First-principles data

Within HSE06, langasite-type Fe₃Sr₃Si₂SbO₁₄ (120° magnetic order) is found to have a calculated band gap of 4.23 eV.
Sn₂PbBaO₆ (Amm2) was studied in revTPSS, where its calculated band gap equals 1.34 eV.
Within MS-B86bl, Ga₂In (I4/mmm) ([100] axis strained uniaxially by +2%) is found to have a calculated band gap of 0.00 eV.
Within HSE03, RuCo2NiGe2 (P3m1) (on the lattice of RuCo2NiSi2) is found to have a calculated band gap of 0.00 eV.
PbPdZr (F-43m) (in the unit cell of TiPdPb) was studied in QSGW, where its calculated band gap equals 0.68 eV.
Pd₁₁Mn (Immm) (spin polarization neglected) was studied in PBEsol, where its calculated band gap equals 0.00 eV.
Within r2SCAN, Zr2CN (C2/m) (on the lattice of Ti2CN) is found to have a calculated band gap of 0.00 eV.
C₃H₆O (P2₁/c) (under 1.5 GPa) was studied in PBE0-1/3, where its calculated band gap equals 6.93 eV.
Within r2SCAN+rVV10, cubic perovskite BaNiO3 (Pm-3m) (on the lattice of SrNiO3) is found to have a calculated band gap of 0.00 eV.
AgLuO₂ (P6₃/mmc) (+1.12% [0001]/[1-100] shear strain) was studied in DD-RSH-CAM, where its calculated band gap equals 4.32 eV.
Within HSE06, Ni₂BC (Pm) is found to have a calculated band gap of 0.00 eV.
Within r2SCAN, VTaNb₂Ge₂ (Immm) is found to have a calculated band gap of 0.00 eV.
Within MS2, Zn₄RuLa (F-43m) is found to have a calculated band gap of 0.00 eV.
Within r2SCAN-L, CIN (Pmmn) is found to have a calculated band gap of 3.74 eV.
Within rev-vdW-DF2, GeGa4STe6 (P-3m1) is found to have a calculated band gap of 0.00 eV.
Within PBEsol, Re₄Cr₃ (I4/mmm) (+1.5% [100]/[001] shear strain) is found to have a calculated band gap of 0.00 eV.